CaMgO2 (P4/nmm); B3PW91; theoretical smallest direct gap 4.866 eV
LuScZnIn (I4/mmm), +3% equibiaxial strain in (110), other strain components zero; HSE06; density of states within about 0.2 eV of the Fermi level 0.550 states/eV per atom; energy relative to the unstrained cell 17.52 meV/atom; mean in-plane stress, positive in tension 3.952 GPa